First-principles data

We ran PET-MAD-S 1.6 (machine-learned potential) on Cd1 Pb3 S1 Se3 [Cm] and found that its VRH shear modulus G is 21.36 GPa, its modulus of elasticity (Hill average) is 56.34 GPa, its Poisson's ratio (Voigt–Reuss–Hill average) is 0.319, its longitudinal wave velocity of the polycrystalline aggregate is 3.236 km s⁻¹, its transverse wave speed cT in a polycrystalline solid is 1.668 km s⁻¹ and its ΘD (elastic) is 185.1 K.
When the magnesium lanthanum oxide MgLa3O [Pm-3m] is calculated with PET-OMAD-S (machine-learned potential), the VRH shear modulus G is 16.71 GPa, the modulus of elasticity (Hill average) is 45.43 GPa, the elastic stiffness constant C11 is 82.83 GPa, the elastic stiffness constant C12 is 39.12 GPa, the elastic stiffness constant C44 is 13.96 GPa and the Poisson's ratio (Voigt–Reuss–Hill average) is 0.359.
When the francium silver titanium telluride Fr2Ag2TiTe4 [C222] is calculated with PET-MAD-S 1.6+D3(BJ) (machine-learned potential), the VRH shear modulus G is 12.10 GPa, the modulus of elasticity (Hill average) is 30.74 GPa, the highest Γ-point phonon frequency of the simulation cell is 265.3 cm^-1, the Poisson's ratio (Voigt–Reuss–Hill average) is 0.270, the longitudinal wave velocity of the polycrystalline aggregate is 2.486 km s⁻¹ and the transverse wave speed cT in a polycrystalline solid is 1.395 km s⁻¹.
We ran MACE-MPA-0 (machine-learned potential) on ordered Al0.5In1.5SnS [C2] and found that its VRH shear modulus G is 13.18 GPa, its modulus of elasticity (Hill average) is 36.10 GPa, its Poisson's ratio (Voigt–Reuss–Hill average) is 0.369, its longitudinal wave velocity of the polycrystalline aggregate is 3.686 km s⁻¹, its transverse wave speed cT in a polycrystalline solid is 1.677 km s⁻¹ and its ΘD (elastic) is 181.5 K.
We ran MACE-MPA-0 (machine-learned potential) on intermetallic Pt2IrAg [Pmmm] and found that its VRH shear modulus G is 67.29 GPa, its modulus of elasticity (Hill average) is 180.7 GPa, its Poisson's ratio (Voigt–Reuss–Hill average) is 0.343, its longitudinal wave velocity of the polycrystalline aggregate is 3.921 km s⁻¹, its transverse wave speed cT in a polycrystalline solid is 1.919 km s⁻¹ and its ΘD (elastic) is 256.4 K.
When the strontium ruthenium copper silicide SrRuCuSi2 [I-4m2] is calculated with PET-OMat-S (machine-learned potential), the VRH shear modulus G is 49.82 GPa, the modulus of elasticity (Hill average) is 123.1 GPa, the elastic stiffness constant C11 is 155.6 GPa, the elastic stiffness constant C12 is 48.85 GPa, the elastic stiffness constant C13 is 53.83 GPa and the elastic stiffness constant C33 is 93.57 GPa.
We ran PET-OMAD-S (machine-learned potential) on W4Cu [I4/m] and found that its VRH shear modulus G is 75.75 GPa, its modulus of elasticity (Hill average) is 207.2 GPa, its elastic stiffness constant C11 is 351.1 GPa, its elastic stiffness constant C12 is 186.6 GPa, its elastic stiffness constant C13 is 228.5 GPa and its elastic stiffness constant C33 is 362.7 GPa.
We ran PET-OMat-S (machine-learned potential) on Sr2AuNi2 [Immm] and found that its VRH shear modulus G is 23.32 GPa, its modulus of elasticity (Hill average) is 61.43 GPa, its Poisson's ratio (Voigt–Reuss–Hill average) is 0.317, its longitudinal wave velocity of the polycrystalline aggregate is 3.438 km s⁻¹, its transverse wave speed cT in a polycrystalline solid is 1.779 km s⁻¹ and its ΘD (elastic) is 211.4 K.
We ran PET-OMAD-S (machine-learned potential) on the zirconium aluminum germanide Zr4AlGe [I422] and found that its VRH shear modulus G is 51.65 GPa, its modulus of elasticity (Hill average) is 131.6 GPa, its elastic stiffness constant C11 is 154.0 GPa, its elastic stiffness constant C12 is 61.97 GPa, its elastic stiffness constant C13 is 74.40 GPa and its elastic stiffness constant C33 is 144.9 GPa.
We ran SevenNet-0 (machine-learned potential) on ordered Mg0.5Zn0.5Se [Pmn21] and found that its VRH shear modulus G is 13.74 GPa, its modulus of elasticity (Hill average) is 37.43 GPa, its highest Γ-point phonon frequency of the simulation cell is 284.4 cm^-1, its MgSe–ZnSe mixing energy (P42/mnm endmembers as reference) is 8.898 meV per atom, its Poisson's ratio (Voigt–Reuss–Hill average) is 0.362 and its longitudinal wave velocity of the polycrystalline aggregate is 4.040 km s⁻¹.
We ran SevenNet-0 (machine-learned potential) on intermetallic RhIn2 [P4/mmm] and found that its VRH shear modulus G is 18.01 GPa, its modulus of elasticity (Hill average) is 50.67 GPa, its elastic stiffness constant C11 is 132.2 GPa, its elastic stiffness constant C12 is 60.65 GPa, its elastic stiffness constant C13 is 76.99 GPa and its elastic stiffness constant C33 is 120.5 GPa.
We ran SevenNet-l3i5 (machine-learned potential) on the indium bismuth oxide InBiO4 [Cmmm] and found that its VRH shear modulus G is 52.83 GPa, its modulus of elasticity (Hill average) is 138.9 GPa, its Poisson's ratio (Voigt–Reuss–Hill average) is 0.315, its longitudinal wave velocity of the polycrystalline aggregate is 5.043 km s⁻¹, its transverse wave speed cT in a polycrystalline solid is 2.623 km s⁻¹ and its ΘD (elastic) is 362.8 K.
We ran MACE-MPA-0 (machine-learned potential) on the zinc hafnium oxide Zn2HfO4 [Cmmm] and found that its VRH shear modulus G is 50.63 GPa, its modulus of elasticity (Hill average) is 137.2 GPa, its Poisson's ratio (Voigt–Reuss–Hill average) is 0.355, its longitudinal wave velocity of the polycrystalline aggregate is 5.589 km s⁻¹, its transverse wave speed cT in a polycrystalline solid is 2.647 km s⁻¹ and its ΘD (elastic) is 384.6 K.
When BaMgO2 [Cmcm] is calculated with PET-OMAD-S (machine-learned potential), the VRH shear modulus G is 37.90 GPa, the modulus of elasticity (Hill average) is 100.1 GPa, the highest Γ-point phonon frequency of the simulation cell is 673.9 cm^-1, the Poisson's ratio (Voigt–Reuss–Hill average) is 0.320, the longitudinal wave velocity of the polycrystalline aggregate is 5.266 km s⁻¹ and the transverse wave speed cT in a polycrystalline solid is 2.708 km s⁻¹.
When Ba2CdWO6 [I4/m] is calculated with LDA, the VRH shear modulus G is 43.52 GPa, the modulus of elasticity (Hill average) is 118.8 GPa, the elastic stiffness constant C11 is 222.1 GPa, the elastic stiffness constant C12 is 98.78 GPa and the elastic stiffness constant C13 is 112.2 GPa.
When Y4TiAl5 [P4/mmm] is calculated with PET-OMat-S (machine-learned potential), the VRH shear modulus G is 32.11 GPa, the modulus of elasticity (Hill average) is 83.42 GPa, the elastic stiffness constant C11 is 83.28 GPa, the elastic stiffness constant C12 is 68.87 GPa, the elastic stiffness constant C13 is 58.10 GPa and the elastic stiffness constant C33 is 85.82 GPa.